Compound, Case, Functional, Remark, Stable charge across the gap of amorphous InGaZnO4 [e]
regular Ga atom (as a self-trapping site) near the interface of amorphous SiO2 on amorphous InGaZnO4 (model 2), "6.1 Å from interface 2 in a-InGaZnO4, coordinated by 4 O", TASK, one site in one model; shallow levels aren't counted, 0.00
"Al substituting for Ga, with H added, near the a-HfO2/a-InGaZnO4 interface", 6.4 Å from interface 1 on the amorphous InGaZnO4 side, HSE06, one site in one model; shallow levels aren't counted, 1
interstitial H near the interface of amorphous Al2O3 on amorphous InGaZnO4, "5.2 Å into the amorphous Al2O3 from interface 2, bonded to 1 O at charge +1, bonded to 1 Al at charge -1", HISS, one site in one model; shallow levels aren't counted, 1